Calculated properties

1. Al4Au3MgSr2 (P-4m2, tetragonal), neutral Al vacancy (V_Al) (site 2 of 3), 30-atom cell: DFT (r2SCAN) density of states within about 0.4 eV of the Fermi energy 0.485 states/eV per atom
2. Pt3SnS4Se4 (Cm, monoclinic), nanosheet, 2 layers: r2SCAN+D3(BJ) calculated direct band gap 1.198 eV
3. Co2AgAl4 (R-3m), neutral Ag-on-Co antisite, 28-atom cell: MS0 density of states within about 0.4 eV of the Fermi energy 0.391 states/eV per atom, spin polarization near EF -13.55 %, M_tot per cell 5.743 μB, highest spin moment of any atom 0.974 μB
4. FeRhNi2 (I4/mmm), (100) surface, 8.9 Å film: DFT (r2SCAN) density of states within about 0.2 eV of the Fermi energy 0.668 states/eV per atom, spin polarization near EF -59.12 %, highest spin moment of any atom 3.369 μB
5. Co3CuAl4 (P4/mmm), (110) surface, 8.0 Å film: DFT (r2SCAN) vacuum work function 4.9 eV
6. Fe2ZrBa3O9 (P-3m1, trigonal), Ca dopant on a Ba site (Ca_Ba) (site 2 of 2), 1 in 9: hybrid DFT (HSE06) M_tot per cell 24 μB
7. Ge3P4 (P-43m, cubic), Si dopant on a Ge site (Si_Ge), 1 in 24: N12 calculated widest gap in the density of states around EF 0.327 eV, calculated E_gap (HOMO-LUMO) 0.327 eV
8. AlZnCa (C2/m, monoclinic), neutral O interstitial defect (O_i), 36-atom cell: vdW-DF2 density of states within about 0.4 eV of the Fermi energy 0.486 states/eV per atom
9. Heusler SnCo2Mn: AM05 density of states within about 0.4 eV of the Fermi energy 0.514 states/eV per atom, spin polarization near EF 33.67 %, highest spin moment of any atom 3.153 μB [experiment: ordered moment = 3.6 μB (L2_1, for Mn)]
10. ReTl2Cl2Br4 (C2/m, monoclinic), (110) surface, 23.0 Å film: HISS (remark: not the ground state) VBM depth below vacuum 7.2 eV
11. AuHS (Aem2, orthorhombic), neutral Au vacancy (V_Au), 48-atom cell: r2SCAN+D3(BJ) average outward displacement of the defect's nearest neighbors -0.238 Å, largest displacement of a host atom 0.292 Å
12. Mn3Sb2 (R-3m, rhombohedral): DFT (r2SCAN) density of states within about 0.2 eV of the Fermi energy 0.627 states/eV per atom, spin polarization near EF -41.18 %, highest spin moment of any atom 3.846 μB
13. Li6LaCeBi4 (C2/m): hybrid DFT (HSE06) (remark: doubtful: it includes the strain energy of another functional's geometry) ΔH_mix relative to Li3CeBi2 (P-3m1) and Li3LaBi2 (P-3m1) -0.081 meV per atom
14. GaLa6Sb2, (10-10)-cut slab, about 15 Å thick (on the ordered crystal's own axes): DFT (r2SCAN) density of states within about 0.2 eV of the Fermi energy 1.285 states/eV per atom
15. CoNi3Al2 (P4mm), Zn substituting for Al (next to 4 Co and 4 Ni), 1 in 8: DFT (PBEsol) density of states within about 0.4 eV of the Fermi energy 0.984 states/eV per atom, spin polarization near EF -30.66 %, highest spin moment of any atom 1.025 μB
16. InCaO2Cl (C2/m, monoclinic): DFT (r2SCAN) calculated direct band gap 3.698 eV
17. Zn8N4H3F (C222): MS1 (remark: doubtful: the cell and its end members may not have kept one structure) ΔH_mix relative to Zn2NF (I41/amd) and Zn2NH (I41/amd) -11.70 meV per atom
18. Ge4Se3Te (P21/m): mBEEF (remark: doubtful: it includes the strain energy of another functional's geometry) ΔEf -0.1 eV atom⁻¹
19. NaLi7O8 (Imm2): DFT (PBEsol) hole effective mass (harmonic mean over directions) 3.326 m0, ΔH_mix relative to LiO (P42/mnm) and NaO (P42/mnm) 14.86 meV per atom
20. Ca3NiIn3Ge2 (P-62m), (10-10) surface, 6.3 Å film: SG4 (remark: doubtful: it includes the strain energy of another functional's geometry) E_surf 1.1 J/m²
21. HgCd2SeTe2 (Cm, monoclinic), neutral Cd vacancy (V_Cd) (next to 2 Se and 2 Te), 36-atom cell: DFT (PBEsol) calculated widest gap in the density of states around EF 0.247 eV, calculated E_gap (HOMO-LUMO) 0.000 eV
22. TaW4Mo3 (Pmmm), Re substituting for Mo (site 1 of 2), 1 in 12: DFT (r2SCAN) ΔE_sub -0.1 eV
23. ordered In0.5Al2.5PBi2 (P1, triclinic): DFT (PBEsol) V/N 28 A^3/atom
24. CuIrO4 (I41md, tetragonal): DFT (r2SCAN) density of states within about 0.4 eV of the Fermi energy 0.556 states/eV per atom
25. Zr2IrZn (P21/m), (010) surface, 8.6 Å film: MACE-MPA-0 (machine-learned potential) E_surf 1.6 J/m²
26. Ag15Pt (P-6m2, hexagonal), neutral C interstitial defect (C_i), 32-atom cell, Pt-rich: DFT (PBEsol) (remark: doubtful: the cell, or its vacuum, may be too small for this result) formation energy E_f 3.1 eV
27. RhNaS2 (P-3m1, trigonal): PET-OMat-S (machine-learned potential) bulk modulus B0 68 GPa
28. RuLaBa2O6 (R-3, rhombohedral), neutral antisite La on the Ba sublattice (La_Ba), 30-atom cell: DFT (r2SCAN) (remark: not the ground state) average outward displacement of the defect's nearest neighbors -0.176 Å, largest displacement of a host atom 0.361 Å
29. double perovskite dicesium sodium yttrium hexachloride, S dopant on a Cl site (S_Cl), 1 in 24: HISS M_tot per cell 1 μB, highest spin moment of any atom 0.777 μB
30. ordered Ba0.5Sr2.5InGaSn2 (C2, monoclinic): MS0 (remark: doubtful: it includes the strain energy of another functional's geometry) ΔEf -0.6 eV atom⁻¹
31. ordered Mg0.1Cd0.1Hg0.8S0.8Se0.2 (C2, monoclinic): optPBE-vdW ΔH_mix relative to MgHg4S4Se (Imm2) and CdHg4S4Se (Imm2) 0.466 meV per atom
32. triuranium silicide (U3Si) (I4/mcm, tetragonal), (101) surface, 9.7 Å film: DFT-LDA vacuum work function 3.8 eV